Calculated properties

* C15 V$_{2}$Ta (Fd$\bar{3}$m, no. 227), -3% [110] uniaxial strain: HSE06 density of states within about 0.2 eV of the Fermi level 0.941 states/eV per atom, uniaxial stress, positive in tension -2.210 GPa
* hexagonal AlGaLa (P$\bar{6}$m2, no. 187): PBEsol density of states within about 0.2 eV of the Fermi level 0.646 states/eV per atom, mean Fermi velocity 4.063 10⁵ m/s, shear modulus (Hill average) 51.41 GPa, Young's modulus (Hill average) 123.4 GPa, elastic constant C11 155.6 GPa, elastic constant C12 39.21 GPa
* L12 Al$_{3}$Ti (Pm$\bar{3}$m, no. 221): LDA density of states within about 0.2 eV of the Fermi level 0.582 states/eV per atom, mean Fermi velocity 5.132 10⁵ m/s
* tetragonal Ag$_{3}$Sc$_{2}$ (I4/mmm, no. 139): r2SCAN density of states within about 0.2 eV of the Fermi level 0.603 states/eV per atom, Drude plasma energy (mean over directions) 4.216 eV, Drude plasma energy (in the basal plane) 4.271 eV, Drude plasma energy (along c) 4.103 eV, resistivity times mean free path, ρλ (mean over directions) 13.45 10⁻¹⁶ Ω m², resistivity times mean free path, ρλ (in the basal plane) 13.64 10⁻¹⁶ Ω m²